Computed values

crystal	symmetry	theory	remark	alloy formation enthalpy from the C2/m parent compounds SrN and SrP [meV per atom]
monoclinic Sr<sub>4</sub>PN<sub>3</sub>	No. 8	r2SCAN+SOC	doubtful: the cell and its end members may not have kept one structure	26.26